AsB$_{3}$PSb (P3m1), +1.6% uniaxial strain along [0001] by sX-LDA => computed smallest direct gap 1.923 eV
lutetium yttrium gallium nitride Lu$_{2}$Y$_{2}$GaN$_{5}$ (R$\bar{3}$m) by PBE0 => computed smallest direct gap 2.805 eV, shear modulus (Hill average) 83.32 GPa, Young's modulus (Hill average) 217.3 GPa, elastic constant C11 325.3 GPa, elastic constant C12 141.4 GPa, elastic constant C13 89.76 GPa
beryllium mercury zinc sulfide Be$_{2}$Hg$_{2}$ZnS$_{5}$ (I$\bar{4}$m2), -1.2% uniaxial strain along [110] by HSE06 => computed smallest direct gap 2.050 eV
CdS$_{3}$TeZn$_{3}$ (P3m1), at 2 GPa by OFR2 => computed smallest direct gap 0.396 eV